r2SCAN+rVV10 predicts that the band of the Hf-N stretch of N bonded to two C and Hf (mixed with the torsion of CH3 bonded to C; one mode per cell) at the reacting site after the step O-H* + Hf(NEt2)4 → O-Hf(NEt2)3* + HNEt2 on alpha-cristobalite SiO₂ (101) surface carrying 4.9 × 10¹⁴ single silanols/cm² (A_cell = 1.6 nm²) (remark: not checked against measurements; the product may have lower forms; less sure, as it couples to atoms that were held) has an infrared intensity (per cell, field normal to the surface) of 0.6 km/mol.